Simulation summary

Formula  System  Theory  Remark  Band position (harmonic approximation) [cm^-1]
amorphous SiO2 with 4.1 OH per nm²  band of the Si-O stretch of OH bonded to Si (mixed with the symmetric Si-O stretch of OH bonded to Si; motion of the slab's own bonds; the 3rd highest in wavenumber of 3 such; one mode per cell) at the reacting site after the step O-H* + SiMe3Cl → O-SiMe3* + HCl, 1.5 nm² cell  r2SCAN+rVV10  such values missed their lab check in r2SCAN+rVV10; one small patch, and a learned potential made the glass; the product may have lower forms  945